First-principles data

Calculations on F-43m AlSb(100) on P4/nmm BiOF(001), fit 2 with r2SCAN+rVV10 yield a separation work of 0.781 J/m2, a shortest interatomic distance across the interface of 1.82 angstrom and an interface dipole potential of 1.74 eV.
With r2SCAN with hybrid band edges, we obtain for amorphous Si0.7Y0.3O1.85 on gallium nitride (remark: a learned potential made the glass; this method failed a lab check: barrier for electrons) a conduction band offset (Si0.7Y0.3O1.85 minus GaN) of 3.25 eV.